r2SCAN+rVV10 gives Si-doped, O-deficient polar orthorhombic Pca2_1 ZrO2 with Si on 3.12% of cation sites and uncompensated vacancies on 1.56% of O sites (zero stress, single Zr31SiO63 SQS, single domain, axis 1 ∥ long axis, axis 3 ∥ P (fluorite reference)) (remark: not checked against measurements) a second-order elastic constant C44 of 79 GPa, a second-order elastic constant C55 of 80 GPa and a second-order elastic constant C66 of 109 GPa.

PBE0-D3(BJ)//ωB97X-D3(BJ) gives the gas-phase oxidative-addition pathway from Ru(CO)4 + NH3 to RuH(NH2)(CO)4 (remark: the same calculation in ωB97M-V missed its lab check on transition metals' reaction enthalpies) a H(products) − H(reactants) at 298 K of -3.2 kJ mol⁻¹.

HSE predicts that Ti substituting for Ga in 3C-GaP (chemical potentials referenced to the elemental phases) (remark: a hybrid suits this metal reservoir poorly; not checked against measurements) has a ΔH_f (E_F = E_VBM + E_g/2) of 0.26 eV, a thermodynamically stable charge state at E_F = E_VBM + E_g/2 of 0.00 e, a formation energy in the +1 charge state with the Fermi level at the valence band maximum of -0.31 eV, a formation energy in the 0 charge state with the Fermi level at the valence band maximum of 0.26 eV and a formation energy in the -1 charge state with the Fermi level at the valence band maximum of 1.82 eV.

r2SCAN molecular dynamics gives one impact of a neutral 15 eV Ar atom on fluorinated m-HfO2(-111) (18.3 F/nm²) (incident along the normal, aimed at a point 0.1 Å from the middle of the widest gap between the top atoms, on a line that passes 1.73 Å from F 1.0 Å above the top and 1.85 Å from F 0.3 Å above the top, slab at 0 K, depths below the host's highest atom, negative above it) (remark: the total energy wasn't well conserved; one trajectory, not a mean) a kinetic energy (KE) of the bombarding particle after 51.5 fs of 5.21 eV, a kinetic energy (KE) of the bombarding particle after 64.5 fs of 5.10 eV, a kinetic energy (KE) of the bombarding particle after 77.5 fs of 5.25 eV, a kinetic energy (KE) of the bombarding particle after 90.4 fs of 5.27 eV and a kinetic energy (KE) of the bombarding particle after 103.3 fs of 5.25 eV.

PBEsol + non-self-consistent spin-orbit coupling on rescaled r2SCAN geometries predicts that an unsupported 0.46-nm-thick nanosheet with (111) faces, made of Mo3Al (Pm-3n, no. 223) (7 atomic layers thick, Al-terminated top and bottom, current in the [10-1] direction at 300 K) (remark: not checked against measurements) has a width-normalized ballistic conductance at ΔE_F = -0.2 eV of 1.18 G₀/nm, a width-normalized ballistic conductance at ΔE_F = -0.1 eV of 2.00 G₀/nm, a width-normalized ballistic conductance at ΔE_F = +0.1 eV of 2.43 G₀/nm and a width-normalized ballistic conductance at ΔE_F = +0.2 eV of 2.41 G₀/nm.

LAK on r2SCAN geometries predicts that an In atom (bonded to 6 O; 2.78 Å from the defect) at interstitial H (charge +1; as a hydroxyl; nearest metals Zn at 2.5 Å, Zn at 2.5 Å, In at 2.8 Å, In at 2.8 Å and Ga at 2.9 Å) in amorphous InGaZnO4 of low density (5.24 g/cm³) (remark: such values missed their lab check, which had only other elements; a learned potential made the glass; includes a lasting rearrangement of the glass) has a ¹¹⁵In C_Q of -302 MHz.

LAK ΔSCF on r2SCAN geometries gives an O atom (of a hydroxyl; neighbours Ga at 1.89 Å (which has 4 O), Ga at 1.95 Å (5 O); H at 0.974 Å; 0.97 Å from the defect) at interstitial H (charge -1; as a hydroxyl; nearest metals Ga at 2.5 Å, Ga at 2.5 Å, Ga at 2.6 Å, Ga at 2.7 Å and Ga at 2.7 Å) in amorphous Ga2O3 (remark: a learned potential made the glass; metals trap two of the electrons, and in HSE06 such forms are almost never as stable as charge +1; includes a lasting rearrangement of the glass; without the cell's charged background, about 0.2 eV higher per unit of positive charge) an O 1s chemical shift in binding energy, referenced to the average of all O sites in the defect-free film of 2.06 eV.

r²SCAN gives Rh (Fm-3m, no. 225) (uniaxial tension along [100] superimposed on a constant hydrostatic tensile stress of 2 GPa, other stress components relaxed, stress and strain relative to the hydrostatic state) (remark: run without spin, though a magnetic state lies lower at the highest stress; past the first instability in r2SCAN) a true tensile stress at 12.5% strain of 29.6 GPa, a true tensile stress at 15% strain of 31.7 GPa, a true tensile stress at 17.5% strain of 32.5 GPa, a true tensile stress at 20% strain of 33.3 GPa, a true tensile stress at 22.5% strain of 34.0 GPa and a true tensile stress at 25% strain of 34.5 GPa.